At the MACE-MPA-0 (machine-learned potential) level, Al₄Ni₃Pt [Pm, No. 6] shows a modulus of rigidity (Hill average) of 60.67 GPa and a Hill Young's modulus E_H of 161.4 GPa.
At the PBEsol level, ordered CdHf₀.₅Zr₀.₅O₃ [P4/mmm, No. 123] shows an enthalpy of formation of -2.25 eV atom⁻¹.
According to GW (G0W0@LDA), tetragonal TiBaO₃ ((100) biaxial strain, ε = +3%) has a calculated energy band gap of 3.45 eV. Measurements on unstrained TiBaO3 (tetragonal, P4mm) find a band gap of 3.3 eV.
At the PET-OMat-S (machine-learned potential) level, SnKAs [P6₃mc, No. 186] shows a K_0 of 23 GPa.